First-principles data

Task: estimate the LAK on r2SCAN geometries result for an In atom (bonded to 5 O; 3.07 Å from the defect) at an O vacancy holding two H (charge +2; as one H on metal and a hydroxyl; the missing O was bonded to 1 In, 1 Ga and 2 Zn; nearest metals Ga at 1.8 Å, Zn at 2.1 Å, In at 2.3 Å, Zn at 2.5 Å and Zn at 3.3 Å) in amorphous InGaZnO<sub>4</sub> generated with a cooling rate of 270 K/ps (remark: such values missed their lab check, which had only other elements; a learned potential made the glass).
Answer: ¹¹⁵In quadrupole coupling C_Q (eQV_zz/h) -134 MHz